Computed values

[r2SCAN] orthorhombic TlBi4O4Cl7 [No. 20]: heat of formation = -1.26 eV atom⁻¹
[PBE] tetragonal CrBe [No. 123]: calculated density = 5.10 g cm⁻³, formation energy ΔEcp relative to the most competing phases = 215 meV atom⁻¹, E_coh = 3.88 eV atom⁻¹, density of states at the Fermi level = 0.57 per eV per atom
[Quantum ESPRESSO (PBE, equivalent core)] +1% strained, functionalized Si surface made up of H-Si-Si-CH3 dimers: Si 2p binding energy shift of the left atom = 0.22 eV
[r2SCAN] Cs2CaHf11N16 [P-3m1], (0001) surface: E_vac − E_VBM = 2.18 eV